With HISS + one-dimensional multiphonon theory with HSE06 coupling, we obtain for a substitutional P impurity at the Ga site in zinc blende GaAs (space group F-43m) (spin magnetic moments of 0 and 1 μB in charge states +2 and +1, respectively) (remark: other routes probably dominate; depends on where the coupling is taken; such values missed their lab check badly, and real capture can be far faster) a direct multiphonon capture cross-section at 300 K (hole capture at charge +1) of 1.1e-24 cm².
With r2SCAN+rVV10, we obtain for a carbon dangling bond with three silicon back bonds near the interface between SiO2 and the polar surfaces of 4H-SiC (0.8 Å into the 4H-SiC from interface 2, the C face, (000-1), of 4H-SiC against SiO2, total charge 0, reaction: C• + H2O → C-OH + H) (remark: one path at one site in one model; the released atom ends up bonded, not free; an end point may not be fully relaxed; the path dips below its start; not checked against measurements) a forward barrier of 2.88 eV and a reaction energy (final less initial state) of 2.10 eV.
Calculations on an In atom (neighbours O at 2.02, 2.05, 2.12 and 2.22 Å; nearest metal Zn at 3.28 Å; 3.05 Å from the defect) at an O vacancy (charge +2; the missing O was bonded to 3 In and 1 Ga; nearest metals In at 2.1 Å, Ga at 2.3 Å, In at 2.5 Å, In at 3.0 Å and Ga at 3.3 Å) in InGaZnO4 in the amorphous phase with LAK ΔSCF on r2SCAN geometries (remark: not checked against measurements; a learned potential made the glass; includes a lasting rearrangement of the glass; without the cell's charged background, about 0.2 eV higher per unit of positive charge) yield a core-level In 3d binding-energy shift (relative to its element's mean in the defect-free film) of 0.47 eV.
Calculations on CCHCHCHCCHCHC* dissociation into CCHCHCHC* and CHCHC* on Rh(111) with r2SCAN+rVV10//rev-vdW-DF2 (remark: the same calculation in rev-vdW-DF2 missed its lab check; the slab's lower magnetic state isn't used) yield an activation barrier from the adsorbed reactant of 1.37 eV.
Calculations on the gas-phase DI channel e⁻ + CCl2I2 → 2e⁻ + CClI2⁺ + Cl with PBE0-D3(BJ)//ωB97X-D3(BJ) yield a thermochemical threshold energy at 0 K of 10.38 eV.
Calculations on H at an interstitial site in amorphous In-Ga-Zn oxide (In:Ga:Zn = 1:3:6 at. ratio) (q = -1, O–H group with O–Ga = 1.98 Å, O–Zn = 2.07, 2.10 Å, H···O = 2.09 Å to the next O) with DFT (r2SCAN) (remark: a learned potential made the glass; this method's wavenumbers just missed their lab check) yield a harmonic O-H stretch wavenumber of 3582 cm-1, a O-H bond length of 0.975 Å and a Bader charge of H of 0.60 e.
With rev-vdW-DF2//r2SCAN+rVV10, we obtain for the reaction O-H* + MoCl5 → O-MoCl4* + HCl at a full inhibitor layer of trimethoxy(propyl)silane (bound by Si(nPr)(OMe)3 + H* → SiC5H13O2* + CH4O; 2.8 per nm²), less one molecule per cell, on a-SiO2 (4.1 OH/nm²) (cell footprint 1.45 nm²) (remark: not checked against measurements; one patch of a glass that a learned potential made; the slab has a lower form) a transition-state energy (relative to the separated reactants) of 0.07 eV, an activation barrier (from the adsorbed state) of 1.06 eV, a shift of the transition-state energy by the inhibitor (inhibited less uninhibited surface, each at its best site) of 0.37 eV, a reaction energy (from the separated reactants to the adsorbed products) of -0.14 eV and a reaction energy (from the separated reactants to the separated products) of 0.14 eV.
With rev-vdW-DF2, we obtain for one sulfur atom incorporated on the ruthenium sublattice of RuAl at 1.3 Å below the aluminum-terminated (100) face (remark: metastable, as the impurity lies over 1 eV lower away from the site) a height of S above the clean surface's top atoms of -1.66 Å, a displacement of S from the lattice site of 0.66 Å, a distance from S to the nearest Al of 2.30 Å, a distance from S to the nearest Ru of 2.51 Å, a Bader charge of S of -1.20 e and a largest displacement of a host atom of 0.33 Å.
Calculations on the gas-phase reaction Hf(N(CH3)2)3Cp → Hf(N(CH3)2)3 + Cp with a collision-limit estimate on ωB97M(2)//PBE0-D3(BJ) with Lindemann falloff (remark: not checked against measurements) yield a log10 of an upper bound on the rate constant in s⁻¹ (300 °C, in 100 Pa of N2) of -19.2.
Calculations on one impact of a neutral 25 eV Cl atom on pristine Si(100) in the p(2×2) asymmetric-dimer structure (0° off normal, aimed 0.1 Å from the uppermost Si, initial line of flight 0.10 Å from top Si and 1.82 Å from Si at depth 1.4 Å, T_sub = 0 K, depth w.r.t. the uppermost host atom (+ below, − above)) with r2SCAN molecular dynamics (remark: one trajectory, not a mean) yield a kinetic energy of the slab (at 64.4 fs) of 13.73 eV, a kinetic energy of the slab (at 93.5 fs) of 9.76 eV, a kinetic energy of the slab (at 169.3 fs) of 7.50 eV, a kinetic energy of the slab (at 253.2 fs) of 7.97 eV, a kinetic energy of the slab (at 295.9 fs) of 8.18 eV and a kinetic energy of the slab (at 379.3 fs) of 6.26 eV.
With CCSD(T)//ωB97X-D3(BJ), we obtain for the gas-phase reaction e + BHI2 → BI2 + H⁺ + 2e (remark: not checked against measurements) a thermochemical threshold energy at 0 K of 17.88 eV.
Calculations on an interstitial Mo atom in m-HfO2 (spin magnetic moments of 0 and 1 μB in charge states +6 and +5, respectively) with DFT (r2SCAN) (remark: an unsure charge correction; one charge would lose its carrier to a band; such values missed their lab check) yield a relaxation energy (charge +6, from the geometry of charge +5) of 0.74 eV, a Huang Rhys factor (charge +6, from the geometry of charge +5) of 18, an effective phonon energy (charge +6, along the +6/+5 configuration coordinate) of 31 meV, a relaxation energy (charge +5, from the geometry of charge +6) of 0.83 eV, a Huang Rhys factor (charge +5, from the geometry of charge +6) of 20 and an effective phonon energy (charge +5, along the +6/+5 configuration coordinate) of 33 meV.